crystal & space group & case & functional & remark & result \\
\hline
wurtzite-phase Al₀.₆₇Sc₀.₃₃N(0001) layer between two platinum (111) contacts held at the same potential & - & 8 cation planes thick, ordered alloy with zigzag chains of the rarer cation, fcc Pt strained to fit the film, abrupt single-domain model, with Ru in place of the metal of the electrode's first plane at its top interface, polarized away from the top interface & PBEsol with a finer k-mesh on r2SCAN+rVV10 geometries & the same calculation in HSE06 missed its lab check; an electrode reconstructed & conduction-band offset from the electrode Fermi level (P away from the interface) 1.32 eV; Schottky barrier for electrons Φ_Bn (P toward the contact) 1.90 eV; Φ_p (P pointing away from the interface) 1.56 eV; φ_Bp at the interface where P points from the film into the electrode 0.98 eV \\
rutile GeO₂ & - & Ga-for-Ge substitution paired with a Ga-for-Ge substitution (Ga_Ge–Ga_Ge), charge 0, spin 1, about Cs symmetry, nucleus: O with 1 Ge at 1.93 Å and 2 Ga at 2.04 to 2.06 Å, with the most spin & r2SCAN on HSE06 geometries & - & ¹⁷O quadrupole coupling constant -9.39 MHz; N↑ − N↓ in the atom's Voronoi cell 0.715 electrons \\
TiO₂(001) (anatase, hydroxylated, terminal OH at 4.7 nm⁻²) & - & Cl atom (in ClHOTi; bonded to Ti) of the adsorbed product of the step (O)2TiCl2* + H2O → (O)2TiCl(OH)* + HCl (earlier: TiCl4 binds at O-H and loses Cl as HCl, then the grafted group loses Cl as HCl to another O-H), coverage 0.78 per nm² & HSE06 ΔSCF on r2SCAN+rVV10 geometries & not checked against measurements; the real surface's full reconstruction is left out; the product may have lower forms & Cl 2p3/2 XPS chemical shift referenced to the Cl atom bonded to Ti in the free TiCl₄ molecule -1.77 eV \\
the aqueous cleavage of the Si-Cl bond of Si(SiH3)3-Cl (a cluster model of silicon after a halogen's etch) by acid hydrolysis with H3O⁺ & - & 1 further explicit water, etchant at 1 mol/L, direct path with no adduct & ωB97M-V/SMD//B3LYP-D4 & this method missed its lab check; rough, as its top isn't a saddle; with so few waters the barrier may be far off & gas-phase electronic energy component of the Gibbs free energy of activation at 25 °C 85.7 kJ/mol; solvation part of ΔG_act (continuum model, T = 25 °C) -20.2 kJ/mol; zero-point energy contribution to the Gibbs free energy of activation at 25 °C 6.0 kJ/mol; thermal enthalpy contribution to the Gibbs free energy of activation at 25 °C -0.5 kJ/mol; entropic barrier −TΔS‡ at 25 °C 45.0 kJ/mol \\
dissociation of adsorbed SiH₃CH₃ into adsorbed SiH₂CH₃ and H on the Br-covered, Si-terminated TaSi₂(101̄2) surface (7.9 Br nm⁻²) & - & 1.53 nm² cell & rev-vdW-DF2 & this method missed its lab check on clean surfaces' barriers; the surface itself rearranges; the layer rearranges into a higher form than its reference, and a lower one may exist; the layer has a lower arrangement that the search missed; may include a further rebuilding of the surface; only an estimate, as no saddle converged & reverse activation barrier from the separately adsorbed products 0.95 eV \\
a free-standing (112) film of 8 cation layers cut from tetragonal (P42/nmc) ZrO2 & - & indexed on a 3.6 × 3.6 × 5.2 Å cell, with 1 × (3 O replaced by 2 N) on each face per 37 Å² cell & one-shot HSE06 on r2SCAN+rVV10 orbitals and geometries & not checked against measurements; the bare film is only metastable; it may have no barrier to the lower form; only metastable & substitution energy relative to the bare film per 3 O replaced with 2 N, with NH₃ as reactant and H₂O as product (negative if favourable) 3.954 eV; ionisation energy change ΔIE from the bare film (bulk band-edge reference, two-face average) -1.06 eV \\
gaseous Ir(O)H2 & - & name: dihydridooxoiridium & binary-encounter-Bethe (BEB) theory on G0W0 levels//ωB97X-D3(BJ) & not checked against measurements & total electron-impact ionization cross section at the peak 8.60 Å²; electron ionization (EI) cross-section peak energy 78 eV \\
W₂C & No. 162 & vacancy-assisted Sb migration, on W's site, paired with a vacancy of W & optB86b-vdW on r2SCAN geometries & the same calculation in r2SCAN missed its lab check & activation energy of diffusion at a fixed vacancy concentration 1.91 eV \\